DFT results

Compound & System & Functional & Remark & Result \\
\hline
amorphous phase of Ga2O3 & reaction Ga-O + HCl → Ga-Cl + H-O of one molecule with one Ga-O bond, for one 2.03 Å bond chosen for a low-energy transition state, attacked Ga bonded to 5 O, leaving O bonded to 4 Ga at 92°, 94° and 138° to that bond & r2SCAN+rVV10 & this method missed its lab check on reaction energies; a learned potential made the glass; other bonds change too; the search is unsure in glasses with a metal; the molecule splits at another bond first & Δ_rE relative to the infinitely separated molecule and glass, negative if exoergic -0.22 eV \\
sphalerite (zinc monosulfide) & copper on the zinc site, N↑ − N↓ equivalent to 1 μB at q = 0 and 0 μB at q = -1 & HISS & such values missed their lab check & emission bandwidth at 0 K for electron capture by a center of charge 0 0.22 eV; PL band width W(0 K) for hole capture by the -1 state 0.21 eV \\